| compound | system | method | remark | energy of the segregated solute minus that of the solute on a substitutional site in bulk WSi2 [eV] |
|---|---|---|---|---|
| WSi2 (C11b), (112)[1-10] symmetric tilt GB, Sn on Si site | solute on the Si site 2.8 Å away from the interface plane, boundary area of 0.82 nm² per solute atom | r2SCAN | not checked against measurements | -0.32 |